Calculated properties

When tetragonal Rb2OsF6 (I4/mmm) is calculated with DFT (r2SCAN), the atomization energy per atom with SOC is 4.11 eV/atom.
We ran DFT (r2SCAN) on wolframite-type NaScW2O8 and found that its atomization energy per atom with SOC is 6.26 eV/atom.
We ran DFT (r2SCAN) on CuCrHfS4 (P2/m) and found that its atomization energy per atom with SOC is 4.76 eV/atom.
We ran r2SCAN+rVV10 on trigonal KNaTaCl6 (P-31c) and found that its atomization energy per atom with SOC is 3.82 eV/atom.